First-principles data

Compound, Space group, Case, Theory, Remark, Ionization energy [eV], experimental value
HfSiC2 (11-20) surface, P6_3mc, slab thickness = 8.3 Å, DFT (PBEsol), -, 3.9, -
InAlN2 (11-20) surface, P3m1, slab thickness = 8.3 Å, PBEsol+D3, -, 5.2, -
cinnabar (HgS), P3_221, "(10-10) facet, slab thickness = 8.3 Å", DFT-LDA, -, 6.0, HgS (phase not stated): ionisation energy = 5.9 eV (photoelectric threshold)
AgAlCl4, C2/m, "atomically thin sheet, 4-layer-thick film", HSE06@PBE, -, 7.7, -
NaI, -, "thin film exposing the (110) face, roughly 11 Å in thickness, outermost Na sites occupied by Rb", HSE06@PBE, -, 5.0, -
ferroelectric NaNO2 (110) surface, -, slab thickness = 6.1 Å, DFT (r2SCAN), -, 6.1, -
alpha-quartz SiO2 (0001) surface, -, slab thickness = 12.7 Å, DFT (PBEsol), -, 8.4, SiO2 (amorphous): ionisation energy = 9.4 eV
W2S3Te, Pmn2_1, "atomically thin sheet, 2-layer-thick film", PBE+D3(BJ), doubtful, 5.7, -
Ga2TeSe, -, "neutral tellurium vacancy (site 3 of 3) in a sheet, 36-atom host supercell", SCAN, doubtful, 5.5, -
zinc-blende AlN (110) surface, -, slab thickness = 9.3 Å, HSE06@PBE, -, 6.6, "AlN (P63mc): ionisation energy = 9.5 eV (air-exposed epitaxial film, unchanged after sputter and anneal, synchrotron ARUPS)"
Al3P2As (100) surface, Pmn2_1, slab thickness = 5.9 Å, RPBE, -, 5.4, -
CdSnSb2 (11-20) surface, R3m, slab thickness = 4.6 Å, DFT (r2SCAN), -, 5.1, -